At the rev-vdW-DF2 level, an ordered monolayer of the aminosilane C8H21NSi (O-H* + R-SiMe2(NMe2) → O-SiMe2R* + HNMe2, R = butyl) on 4H-polytype SiC(0001) with every topmost Si atom bearing one OH (2.44 molecules per nm², 1 per cell) (remark: this kind of calculation missed its lab check; on the hexagonally stacked one of this polytype's two terraces) shows a monolayer thickness d between the uppermost atoms of the uncoated substrate and of the molecules, neglecting H of 4.6 Å.
At the rev-vdW-DF2 level, an ordered monolayer of the phosphonic acid C11H23O3P (R-PO(OH)2 → RPO3H* + ½ H2, R = undec-10-enyl) on bare (110)-oriented RuAl surface (3.99 molecules per nm², 1 per cell) (remark: this kind of calculation missed its lab check; r2SCAN+rVV10's magnetism here may be an artefact) shows a monolayer thickness d between the uppermost atoms of the uncoated substrate and of the molecules, neglecting H of 12.3 Å.
According to rev-vdW-DF2, an ordered monolayer of the carboxylic acid C7HF5O2 (R-COOH → RCOO* + H*, R = pentafluorophenyl, H* on a surface anion) on bare TiO2(110) in the rutile structure (2.09 molecules per nm², 2 per cell) (remark: this kind of calculation missed its lab check; sensitive to the slab's thickness) has a monolayer thickness d between the uppermost atoms of the uncoated substrate and of the molecules, neglecting H of 6.2 Å.
According to rev-vdW-DF2, an ordered monolayer of the thiol C12H23F3S (R-SH → RS* + ½ H2, R = 12,12,12-trifluorododecyl) on Ta(110) (clean surface) (3.26 molecules per nm², 1 per cell) (remark: this kind of calculation missed its lab check) has a monolayer thickness d between the uppermost atoms of the uncoated substrate and of the molecules, neglecting H of 12.7 Å.
At the rev-vdW-DF2 level, an ordered monolayer of the thiol C11H24OS (R-SH → RS* + ½ H2, R = 11-hydroxyundecyl) on Pt(111) (clean surface) (3.75 molecules per nm², 1 per cell) (remark: this kind of calculation missed its lab check) shows a monolayer thickness d between the uppermost atoms of the uncoated substrate and of the molecules, neglecting H of 12.1 Å.
At the rev-vdW-DF2 level, an ordered monolayer of the alcohol C18H38O (R-OH → RO* + ½ H2, R = octadecyl) on bare NiAl(110) (4.33 molecules per nm², 1 per cell) (remark: this kind of calculation missed its lab check) shows a monolayer thickness d between the uppermost atoms of the uncoated substrate and of the molecules, neglecting H of 18.7 Å.
At the rev-vdW-DF2 level, an ordered monolayer of the alcohol C4H10O (R-OH → RO* + H*, R = butyl, H* on a surface anion) on bare SnO2(110) in the rutile structure (3.11 molecules per nm², 2 per cell) (remark: this kind of calculation missed its lab check; sensitive to the slab's thickness) shows a monolayer thickness d between the uppermost atoms of the uncoated substrate and of the molecules, neglecting H of 3.5 Å.
According to rev-vdW-DF2, an ordered monolayer of the amine C8H19N (R-NH2 → RNH2*, R = octyl) on bare GaN(10-10) (4.06 molecules per nm², 2 per cell) (remark: this kind of calculation missed its lab check; protons moved, so the layer isn't quite the equation's product) has a monolayer thickness d between the uppermost atoms of the uncoated substrate and of the molecules, neglecting H of 8.7 Å.
At the rev-vdW-DF2 level, an ordered monolayer of the thiol C6H6S (R-SH → RS* + H*, R = phenyl, H* on a surface anion) on bare tetragonal SrTiO3(001), SrO-ended (4.95 molecules per nm², 3 per cell) (remark: this kind of calculation missed its lab check; protons moved, so the layer isn't quite the equation's product) shows a monolayer thickness d between the uppermost atoms of the uncoated substrate and of the molecules, neglecting H of 6.5 Å.
At the rev-vdW-DF2 level, an ordered monolayer of the sulfonic acid C10H5F17O3S (R-SO3H → RSO3* + H*, R = 1H,1H,2H,2H-perfluorodecyl, H* on a surface anion) on bare AlN(10-10) (2.59 molecules per nm², 2 per cell) (remark: this kind of calculation missed its lab check) shows a monolayer thickness d between the uppermost atoms of the uncoated substrate and of the molecules, neglecting H of 11.7 Å.